a-HfO2 (6.7 OH/nm²), reaction O-H* + HfCl4 → O-HfCl3* + HCl at a full inhibitor layer of phenylphosphonic acid (bound by PhPO3H2 + OH* → PC6H5O3* + H* + H2O; 3.3 per nm²), less one molecule per cell,, A = 1.19 nm² per cell by rev-vdW-DF2//r²SCAN+rVV10 (remark: not checked against measurements; one patch of a glass that a learned potential made) => reaction energy (from the separated reactants to the separated products) -0.43 eV